With HSE06, we obtain for a neutral Te_Ti center in Ti4SnTe8 (I-4m2) (26-atom cell) an electronic density of states near the Fermi level (within about 0.4 eV) of 0.206 states/eV per atom, a degree of spin polarisation around EF of 20.34 %, a total magnetic moment per cell of 3.183 μB and a maximum spin magnetic moment on a single atom of 0.949 μB.
Calculations on Ta2Sn3SSe9 (P3m1) with HSE06+D3(BJ) yield an electronic density of states near the Fermi level (within about 0.4 eV) of 0.222 states/eV per atom.